First-principles data

[PET-OMat-S (machine-learned potential)] α-zirconium, uniaxial [11-20] strain of +1%: strain energy per atom = 0.440 meV/atom, stress along the uniaxial loading direction (positive for tension) = 0.711 GPa
[bond-order (force field)] Cd6Se5Te (space group Cm, #8), +1.6% isotropic strain within the (100) plane: strain energy per atom = 3.389 meV/atom, ⟨σ∥⟩ (tension positive) = 1.185 GPa
[rev-vdW-DF2] WSeTe (space group P3m1), -1.2% biaxial strain in the (0001) plane: strain energy per atom = 4.019 meV/atom, ⟨σ∥⟩ (tension positive) = -2.350 GPa
[r²SCAN+D3(BJ)] rutile MgF2 (space group P42/mnm), -3.6% biaxial strain in the (001) plane: strain energy per atom = 18.78 meV/atom, ⟨σ∥⟩ (tension positive) = -8.129 GPa
[GFN1-xTB (tight binding)] Ga3AlIn2N6 (gallium aluminum indium nitride) (space group P31m, #157), under uniaxial strain of +3% in the [1-100] direction, other dimensions fixed: strain energy per atom = 5.773 meV/atom, stress along the uniaxial loading direction (positive for tension) = 4.244 GPa
[rigid-ion Morse (force field)] ordered BaZr0.5Ti0.5O3 (space group P4/mmm, #123), uniaxial [001] strain of -2%: strain energy per atom = 4.698 meV/atom, stress along the uniaxial loading direction (positive for tension) = -5.631 GPa
[SevenNet-l3i5+D3(BJ) (machine-learned potential)] ordered GaSe0.5S0.5 (space group P3m1, #156), uniaxial [1-100] strain of +1%: strain energy per atom = 0.520 meV/atom, stress along the uniaxial loading direction (positive for tension) = 0.731 GPa
[EAM (force field)] Fe-Pt-Ni compound Fe3Pt2Ni5 (space group C2/m, #12), +3% isotropic strain within the (001) plane: strain energy per atom = 6.945 meV/atom, ⟨σ∥⟩ (tension positive) = 2.297 GPa
[SevenNet-l3i5 (machine-learned potential)] hexagonal praseodymium(III) oxide, uniaxial [1-100] strain of -4.5%: strain energy per atom = 8.978 meV/atom, stress along the uniaxial loading direction (positive for tension) = -4.290 GPa
[Tersoff (force field)] Ge7Si5 (space group P3m1, #156), -3% isotropic strain within the (10-10) plane: strain energy per atom = 23.34 meV/atom, ⟨σ∥⟩ (tension positive) = -6.011 GPa
[SevenNet-l3i5 (machine-learned potential)] CoNiO2 (space group R-3m), -3.6% biaxial strain in the (0001) plane, other dimensions held (remark: doubtful: it relaxed to a cell whose proportions differ from the given one's by over 8%): strain energy per atom = 30.21 meV/atom, ⟨σ∥⟩ (tension positive) = -14.24 GPa
[PBEsol] ordered GaP0.4As0.6 (space group Imm2, #44), uniaxial [010] strain of -1%: strain energy per atom = 0.887 meV/atom, stress along the uniaxial loading direction (positive for tension) = -1.235 GPa
[PET-OMAD-S (machine-learned potential)] titanium dioxide (TiO2) (space group P3221, #154), +1.6% isotropic strain within the (0001) plane: strain energy per atom = 1.987 meV/atom, ⟨σ∥⟩ (tension positive) = 1.069 GPa
[GFN1-xTB (tight binding)] platinum (Pt), +0.8% isotropic strain within the (001) plane: strain energy per atom = 0.182 meV/atom, ⟨σ∥⟩ (tension positive) = 0.155 GPa
[PBE+D3(BJ)] wurtzite GaAs (space group P63mc), -1.2% biaxial strain in the (0001) plane: strain energy per atom = 3.483 meV/atom, ⟨σ∥⟩ (tension positive) = -2.048 GPa
[PBEsol] ordered InP0.25As0.5Sb0.25 (space group Pm, #6), +1.5% equibiaxial strain in (001), other strain components zero: strain energy per atom = 4.924 meV/atom, ⟨σ∥⟩ (tension positive) = 1.781 GPa